Mg<sub>2</sub>SiSe<sub>6</sub>S, 2D sheet, biaxial in-plane strain ε = +0.75% / DFT-HSE06 (remark: doubtful: the cells may differ in a second way, such as a distortion that only some of them made, so their differences needn't come from the stated change) / IP: 6.64 eV
GaTe (gallium telluride), 2D sheet / DFT (LDA) / IP: 5.46 eV
InSb<sub>3</sub>Te<sub>6</sub>, 2D sheet, same cell size and shape as BiSb<sub>3</sub>Te<sub>6</sub> / DFT-PBEsol (remark: doubtful) / IP: 5.20 eV
In<sub>2</sub>Ga<sub>4</sub>Se<sub>3</sub>S<sub>3</sub>, 2D sheet, uniaxial strain ε<sub>xx</sub> = +6%, x ∥ shortest lattice vector / DFT-PBEsol (remark: doubtful) / IP: 5.91 eV
MoSe<sub>2</sub> (molybdenum selenide), 2D sheet, +1% uniaxial strain along the shortest lattice vector, other dimensions fixed / DFT-PBEsol / IP: 5.38 eV
ordered W<sub>0.5</sub>Mo<sub>0.5</sub>STe, 2D sheet / vdW-DF-cx (remark: doubtful) / IP: 4.38 eV
CaH<sub>2</sub>O<sub>2</sub>, 2D sheet, biaxial in-plane strain ε = +3% / PW91 / IP: 5.00 eV
InSe (indium selenide), 2D sheet, biaxial in-plane strain ε = +2% / PBE0@PBE / IP: 6.65 eV
Bi<sub>2</sub>SeTe<sub>2</sub>, 2D sheet / HSEsol / IP: 5.86 eV
AgBP<sub>2</sub>S<sub>6</sub>, 2D sheet / DFT-PBE / IP: 5.75 eV
ordered Cd<sub>0.5</sub>Zn<sub>0.5</sub>Cl<sub>2</sub>, 2D sheet / DFT-r2SCAN / IP: 8.29 eV
In<sub>6</sub>Te<sub>3</sub>Se<sub>2</sub>S, 2D sheet / PBE+D3(BJ) (remark: doubtful) / IP: 5.18 eV
HfSe<sub>2</sub> (hafnium selenide), 2D sheet / r²SCAN+rVV10 / IP: 5.79 eV
Ge<sub>2</sub>NBr, 2D sheet / DFT-r2SCAN / IP: 5.29 eV
ordered GaTe<sub>0.5</sub>Se<sub>0.25</sub>S<sub>0.25</sub>, 2D sheet, biaxial in-plane strain ε = -1.2% / HSE06@PBE (remark: doubtful) / IP: 5.68 eV
PtSe2, sheet, -2.4% uniaxial strain in its plane, at right angles to a shortest lattice vector / DFT-HSE06 / IP: 5.97 eV
MoTe<sub>2</sub> (molybdenum telluride), 2D sheet, in-plane uniaxial ε = +0.8%, ⊥ shortest lattice translation / HSE06@PBE / IP: 4.98 eV
ordered In<sub>0.5</sub>Ga<sub>0.5</sub>Se, 2D sheet / SCAN (remark: doubtful: the cell isn't fully relaxed) / IP: 6.27 eV
MoS2, sheet, +1.5% biaxial strain in its plane / LAK / IP: 6.10 eV
Hf2ZrS2Se4, sheet / HSE06@PBE / IP: 6.19 eV
BiSbI<sub>6</sub>, 2D sheet / DFT-PBE / IP: 6.17 eV
GeBr2, sheet / revPBE / IP: 6.63 eV
WMoSe4, sheet / DFT-r2SCAN / IP: 5.32 eV
In<sub>2</sub>Te<sub>3</sub> (indium telluride), 2D sheet / DFT-HSE06 / IP: 5.22 eV
SnTe (tin telluride), 2D sheet / DFT-PBEsol / IP: 4.04 eV
CdTeMoO<sub>6</sub>, 2D sheet / DFT-PBEsol / IP: 7.99 eV
BiScSTe<sub>2</sub>, 2D sheet, biaxial in-plane strain ε = +1% / DFT-PBE (remark: doubtful) / IP: 5.95 eV
Sb<sub>2</sub>Te<sub>2</sub>S, 2D sheet / DFT-r2SCAN / IP: 5.18 eV
ordered In<sub>0.5</sub>Ga<sub>0.5</sub>Te, 2D sheet / rSCAN (remark: doubtful) / IP: 5.69 eV
MoSSe, 2D sheet / DFT-r2SCAN (remark: doubtful) / IP: 6.23 eV
Zn<sub>2</sub>PBr, 2D sheet / WC (remark: doubtful) / IP: 4.50 eV
NaSbBr<sub>4</sub>, 2D sheet, same cell size and shape as AgSbBr<sub>4</sub> / DFT-HSE06 / IP: 7.21 eV